Computed values

Compound; Space group; System; Theory; Remark; Theoretical width of the largest electronic gap close to E_F [eV]
Zn3Mo2O9; P21/m; Cu substituting for Zn (site 3 of 3), 1 in 6; B1WC; doubtful; 2.834